Calculated properties

DD-PBE0 gives fluorine substituting for oxygen in amorphous InGaZnO4 (remark: a learned potential made the glass; not checked against measurements; some of the neutral vacancies are shallow in r2SCAN, and may ionise in a larger cell) a standard deviation over sites of the Fermi level, counted upwards from the conduction band minimum, at which the ion takes two electrons and parts into a neutral O vacancy and a distant ion (charge +1) of 0.23 eV.